Simulation summary

According to optB88-vdW, Ga at the Ta position (site 3 of 3) in tantalum(IV) selenide (TaSe2) [P-6m2, no. 187] (1 in 12) has a density of states N(E) averaged over approximately E_F ± 0.4 eV of 0.595 states/eV per atom. According to HISS, the (100) ordered Hf0.5Zr0.5TiAs surface [I4mm, no. 107] (7.5 Å film) (remark: doubtful: it includes the strain energy of another functional's geometry) has a γ_surf of 2.17 J/m2. According to HSE06, Ag5Al [P-3m1] has a density of states N(E) averaged over approximately E_F ± 0.2 eV of 0.242 states/eV per atom. At the PET-OMat-S (machine-learned potential) level, the (10-10) Zr2Ga surface [P63/mmc, no. 194] (12.5 Å film) shows a γ_surf of 1.75 J/m2. At the GGA-PBEsol level, a (11-20) slab of LaAuGe (about 9 Å thick (on the ordered crystal's own axes), with Cd for the outermost Au) shows a workfunction of 4.02 eV. According to r2SCAN+SOC, WPd12 [Im-3, no. 204] has a density of states N(E) averaged over approximately E_F ± 0.4 eV of 1.069 states/eV per atom. According to GGA-PBEsol, a (10-11) slab of Cr2Pd2C (about 7 Å thick (on the ordered crystal's own axes)) (remark: doubtful) has a net magnetization of 0.20 μB per atom. At the GGA-PBEsol level, ordered Ag2Zn0.5Cd0.5SiS2Se2 [P1, no. 1] shows a reciprocal of the direction-averaged inverse hole effective mass of 0.921 m_0 and a ΔE_mix vs. C2 Ag2ZnSiS2Se2 and C2 Ag2CdSiS2Se2 of 3.834 meV atom⁻¹.